formula, space group, system, theory, lowest optical phonon at the zone centre (negative if imaginary) [cm⁻¹]
NbSnS2Se2, C2/m, -, HSE06+D3(BJ), 30.70
Pt2CoAl3, P4/mmm, -, PET-OMat-S (machine-learned potential), 49.63
Zr2HfCu3, P4/mmm, -, PET-OMat-S (machine-learned potential), 69.62
YbAu2, P6/mmm, -, PET-OMat-S (machine-learned potential), 48.47
C2N4O4S3, C2/c, at a pressure of 4.5 GPa, r2SCAN+D3(BJ), 67.24
HgPbSe, P3m1, -, DFT (LDA), 64.38
Rb2LiNF6, Fm-3m, -, PET-MAD-S 1.6 (machine-learned potential), -337.7
Ti5Zn3, Cmmm, -, PET-OMAD-S (machine-learned potential), 78.66